Computed values

* Mg2FeWO6 (P1): r2SCAN+U hole mass (at 4° from [110]) 19 m_e
* RbK2Tl3Cl6 (C2/m): r2SCAN+rVV10 hole mass (at 8° from c) 3.5 m_e, hole mass (along b) 3.9 m_e, hole mass (at 8° from the normal to the bc plane) 13 m_e
* Rb2SeBr2Cl4 (I4/mmm): r2SCAN+rVV10 hole mass (in the ab plane) 2.6 m_e, hole mass (along c) 0.78 m_e
* LiCaMnF6 (C2/c): r2SCAN+U hole mass (along b) 10 m_e, hole mass (at 5° from [10−1]) 12 m_e
* Cs3Pm2DySe6 (C2/m): r2SCAN+rVV10 hole mass (along a) 0.57 m_e, hole mass (along b) 0.57 m_e, hole mass (normal to the ab plane) 3.7 m_e
* Na4Tb3BiS8 (R-3m): DFT-r2SCAN hole mass (in the ab plane) 0.94 m_e, hole mass (along c) 3.9 m_e
* BiMo2O7(O3) (P21/m): r2SCAN+rVV10 hole mass (at 3° from [101]) 11 m_e, hole mass (at 2° from [10−1]) 35 m_e
* Ni3Ti3Te2O16 (Cm): r2SCAN+U hole mass (along a) 2.3 m_e, hole mass (along b) 3.2 m_e, hole mass (along c) 24 m_e
* Li7PaSe6 (R3): DFT-r2SCAN hole mass (in the ab plane) 4.3 m_e, hole mass (along c) 3.0 m_e
* Cs3PdF6 (P4/mnc): DFT-r2SCAN hole mass (in the ab plane) 42 m_e
* Sm(CN2)Cl (P21/m): DFT-r2SCAN hole mass (at 15° from a) 1.4 m_e, hole mass (along b) 5.8 m_e, hole mass (at 15° from the normal to the ab plane) 8.4 m_e
* LaAgSe2 (P21/c): r2SCAN+rVV10 hole mass (along [101]) 0.20 m_e, hole mass (at 3° from [10−1]) 0.98 m_e, hole mass (along b) 1.5 m_e